* Ti3Pt5 on GaAs(001): r²SCAN with HSE06 band edges (remark: this method failed its lab check) Schottky barrier to the conduction band 0.06 eV, Schottky barrier to the valence band 1.17 eV